Computed values

compound, symmetry, theory, remark, result
AgNiO(AsO4), P-1, r²SCAN+U, -, hole effective mass at 21° from [111] 3.2 m_0; hole effective mass at 9° from [11̄0] 3.5 m_0; hole effective mass at 12° from [101̄] 7.7 m_0
B2 PdAl, Pm3̄m, r2SCAN, "metallic, and in good metals electrons carry most of the heat", Wiedemann–Franz estimate of κe at room temperature 100 W/m-K; B/G 2.86; longitudinal sound velocity 5.68 km/s; transverse wave speed cT 2.78 km/s; Debye velocity 3.12 km/s; Debye temperature (ΘD) 383 K; amorphous limit of the lattice thermal conductivity 1.1 W/m-K